Simulation summary

1. orthorhombic Hf<sub>0.5</sub>Zr<sub>0.5</sub>O<sub>2</sub> sandwiched between W(001) electrodes, W atom (bonded to 1 H at 1.85 Å and 10 W at 2.74 to 3.23 Å; bonded to the added H; 3.1 Å into the electrode from the electrode's outer plane that the polarization points away from) at interstitial H (3.0 Å into the electrode from the electrode's outer plane that the polarization points towards) in a stack: LAK ΔSCF on r2SCAN geometries (remark: atoms' shifts narrowly missed their lab check; one small model of the interface) defect-induced shift in the W 4f binding energy of the same atom 0.15 eV
2. bixbyite In<sub>2</sub>O<sub>3</sub>, carbon at the oxygen position adjacent to tungsten at the indium position (C<sub>O</sub>–W<sub>In</sub>), charge +3, on the In site with 6 O at 2.13 to 2.23 Å, atom: W with 1 C at 1.90 Å and 5 O at 1.95 to 2.04 Å, part of the defect: PBEsol ΔSCF on r2SCAN geometries (remark: such values missed their lab check, which had only other elements; less sure, as charge may have moved towards the hole) W 4f XPS chemical shift vs. W on the In site (q = +3) -1.15 eV